DFT results

tetragonal ScNi2P2(100) slab (space group I4/mmm, No. 139), 7.4 Å thick / HSE06 (remark: doubtful: it includes the strain energy of another functional's geometry) / surface energy 1.69 J/m²
orthorhombic Co4Ni(001) slab (space group Immm, No. 71), 6.1 Å thick / PBEsol+SOC / density of states within about 0.2 eV of the Fermi level 1.141 states/eV per atom / largest spin moment on one atom 1.803 μB / largest orbital moment on one atom, in size 0.106 μB